r2SCAN+rVV10 run on methylated amorphous SiO2 with 2.8 × 10¹⁴ Si-CH3/cm² and 1.4 × 10¹⁴ OH/cm² (SiOCH model), reaction O-H* + Ru(tmm)(CO)3 → O-Ru(CO)3(tmm·H)* (Ru(tmm)(CO)3 = tricarbonyl(trimethylenemethane)ruthenium) at a full inhibitor layer of octylphosphonic acid (bound by OctPO3H2 + OH* → PC8H18O3* + H2O; 0.7 per nm²), 1.45 nm² surface unit cell (remark: not checked against measurements; one patch of a glass that a learned potential made; the slab may have a lower form) finished: transition-state energy (relative to the separated reactants) = 1.88 eV, activation barrier (from the adsorbed state) = 2.52 eV, shift of the transition-state energy by the inhibitor (inhibited less uninhibited surface, each at its best site) = 1.42 eV, reaction energy (from the separated reactants to the adsorbed products) = 0.91 eV
optB88-vdW//r2SCAN+rVV10 run on a-HfO2 (6.7 OH/nm²), reaction [C3H7O]* + HfCp(NMe2)3 → NMe2* + [C3H7O]Hf(C5H5)(NMe2)2 (HfCp(NMe2)3 = (cyclopentadienyl)tris(dimethylamido)hafnium) at a full inhibitor layer of isopropanol (bound by iPrOH + OH* → C3H7O* + H2O; 5.0 per nm²), 1.19 nm² surface unit cell (remark: not checked against measurements; from a constrained structure, not a true saddle; one patch of a glass that a learned potential made) finished: transition-state energy (relative to the separated reactants) = 3.93 eV, activation barrier (from the adsorbed state) = 4.96 eV
r2SCAN+rVV10 run on a-Al2O3 (7.2 OH/nm²), reaction O-H* + AlMe3 → O-AlMe2* + CH4 (AlMe3 = trimethylaluminium) at a full inhibitor layer of aniline (bound by aniline + OH* → C6H6N* + H2O; 4.5 per nm²), less one molecule per cell,, 1.11 nm² surface unit cell (remark: not checked against measurements; one patch of a glass that a learned potential made; the slab has a lower form) finished: transition-state energy (relative to the separated reactants) = -0.01 eV, activation barrier (from the adsorbed state) = 1.00 eV, shift of the transition-state energy by the inhibitor (inhibited less uninhibited surface, each at its best site) = 1.52 eV, reaction energy (from the separated reactants to the adsorbed products) = -1.95 eV, reaction energy (from the separated reactants to the separated products) = -2.10 eV
r2SCAN+rVV10 run on pristine W(110), reaction MoO2Cl2 → MoO2Cl2* (between the inhibitors) at a full inhibitor layer of butylphosphonic acid (bound by BuPO3H2 → PC4H10O3* + ½ H2; 5.4 per nm²), less one molecule per cell,, 1.48 nm² surface unit cell (remark: not checked against measurements; the inhibitors move aside, over an unknown barrier; the reference layer relaxed to a lower form; the top may be a constrained point on the way into the layer) finished: transition-state energy (relative to the separated reactants) = -0.84 eV
PBE0-D3(BJ) on r2SCAN+rVV10 geometries run on hydrogenated amorphous silicon carbide (SiC:H) with 42% H (modelled as Si40C44H60), reaction Si-C + NH3 → Si-NH2 + H-C of one molecule with one Si-C bond, at one 1.88 Å bond picked as typical, with the attacked Si bonded to 4 C, and the leaving C to 2 H and 2 Si at angles of 107°, 108° and 111° to the bond (remark: barely checked against measurements; the glass is a bond-switching model; probably about 0.2 eV too low, to judge by coupled cluster on molecules) finished: transition-state energy (relative to the free gas and the empty glass) = 3.46 eV, activation barrier (from the molecule's lowest state beside the bond) = 3.83 eV
rev-vdW-DF2//r2SCAN+rVV10 run on pristine Cu(111), reaction RuO4 → RuO3* + O* at a full inhibitor layer of 2,2,6,6-tetramethyl-3,5-heptanedione (enol) (bound by Hthd → C11H19O2* + ½ H2; 1.3 per nm²), less one molecule per cell,, 1.48 nm² surface unit cell (remark: not checked against measurements; the inhibitors move aside, over an unknown barrier) finished: transition-state energy (relative to the separated reactants) = -2.02 eV, activation barrier (from the adsorbed state) = 0.88 eV, shift of the transition-state energy by the inhibitor (inhibited less uninhibited surface, each at its best site) = -0.23 eV, reaction energy (from the separated reactants to the adsorbed products) = -2.30 eV
optB88-vdW//r2SCAN+rVV10 run on amorphous Ta2O5 with 4.7 OH per nm², reaction O-H* + MoO2Cl2 → O-MoOCl2(OH)* at a full inhibitor layer of butylphosphonic acid (bound by BuPO3H2 + OH* → PC4H10O3* + H2O; 4.7 per nm²), less one molecule per cell,, 1.27 nm² cell (remark: not checked against measurements; a surface atom is drawn up, over an unknown barrier; an unconfirmed saddle; one patch of a glass that a learned potential made; the reference layer relaxed to a lower form; the slab has a lower form) finished: transition-state energy (relative to the separated reactants) = 0.91 eV, activation barrier (from the adsorbed state) = 2.16 eV, shift of the transition-state energy by the inhibitor (inhibited less uninhibited surface, each at its best site) = 2.45 eV
r2SCAN+rVV10 run on pristine Ru(0001), reaction Ta(NMe2)5 → Ta(NMe2)4* + NMe2* (Ta(NMe2)5 = pentakis(dimethylamido)tantalum) at a full inhibitor layer of aniline (bound by aniline → C6H6N* + ½ H2; 1.9 per nm²), less one molecule per cell,, 1.57 nm² surface unit cell (remark: not checked against measurements; an unconfirmed saddle) finished: transition-state energy (relative to the separated reactants) = -0.88 eV, activation barrier (from the adsorbed state) = 0.51 eV, shift of the transition-state energy by the inhibitor (inhibited less uninhibited surface, each at its best site) = 1.44 eV
HSE06-D3(BJ)//r2SCAN+rVV10 run on amorphous Si3N4 surface with 4.3 NH2 nm⁻² and 4.3 NH nm⁻², reaction N-H* + HfCp(NMe2)3 → N-Hf(C5H5)(NMe2)2* + HNMe2 (HfCp(NMe2)3 = (cyclopentadienyl)tris(dimethylamido)hafnium) at a full inhibitor layer of 1,2,4-triazole (bound by triazole + NH2* → C2H2N3* + NH3; 3.4 per nm²), 1.16 nm² surface unit cell (remark: not checked against measurements; an unconfirmed saddle; its edge-sharing tetrahedra may be unusually reactive; one patch of a glass that a learned potential made; the slab has a lower form) finished: transition-state energy (relative to the separated reactants) = -0.16 eV, activation barrier (from the adsorbed state) = 0.65 eV, shift of the transition-state energy by the inhibitor (inhibited less uninhibited surface, each at its best site) = 0.43 eV
r2SCAN on r2SCAN+rVV10 geometries run on hydrogenated amorphous silicon carbonitride (SiCN:H) with 39% H (modelled as Si36N22C28H54), reaction Si-C + HF → Si-F + H-C of one molecule with one Si-C bond, mean over 3 typical bonds (remark: barely checked against measurements; the glass is a bond-switching model; probably about 0.2 eV too low, to judge by coupled cluster on molecules) finished: transition-state energy (relative to the free gas and the empty glass) = 1.83 eV, activation barrier (from the molecule's lowest state beside the bond) = 2.19 eV
optB88-vdW//r2SCAN+rVV10 run on bare TiN(100) slab, reaction [C6H6N]* + MoCp2H2 → H* + [C6H6N]MoH(C5H5)2 (MoCp2H2 = bis(cyclopentadienyl)dihydridomolybdenum) at a full inhibitor layer of aniline (bound by aniline → C6H6N* + ½ H2; 4.5 per nm²), 1.78 nm² surface unit cell (remark: not checked against measurements; from a constrained structure, not a true saddle; its electronic state is in doubt) finished: transition-state energy (relative to the separated reactants) = 4.46 eV, activation barrier (from the adsorbed state) = 5.11 eV
r2SCAN+rVV10 run on pristine Mo(110), reaction MoO2Cl2 → MoO2Cl* + Cl* at a full inhibitor layer of trimethoxy(phenyl)silane (bound by SiPh(OMe)3 → SiC9H13O3* + ½ H2; 1.3 per nm²), 1.54 nm² surface unit cell (remark: not checked against measurements; an unconfirmed saddle) finished: transition-state energy (relative to the separated reactants) = -4.63 eV, activation barrier (from the adsorbed state) = 0.22 eV